Simulation summary

When Al2S3 (space group Cc) (on the lattice of Ga2S3) is calculated with PBEsol (remark: without LO-TO splitting), the highest Γ-point phonon frequency is 497 1/cm.

We ran PBEsol on AlBaGe (space group P-6m2) (remark: without LO-TO splitting) and found that its highest Γ-point phonon frequency is 341 1/cm.